DFT results

Formula; Symmetry; Case; Theory; Density of electronic states g(E) within roughly 0.4 eV on either side of the Fermi level [states/eV per atom]
rhombohedral Pd3Se4; R-3m; P atom occupying a Se lattice site (site 1 of 2), sublattice concentration 1/16; TM; 0.426
orthorhombic Hf4Zr2C3N3; Pmm2; neutral Hf-site vacancy (site 4 of 4), 24-site supercell; mBEEF; 0.137
trigonal CaMgZn2Al2; P-3m1; -; DFT (PBEsol); 0.400
orthorhombic Ca2CuO3; Immm; -; vdW-DF2; 0.134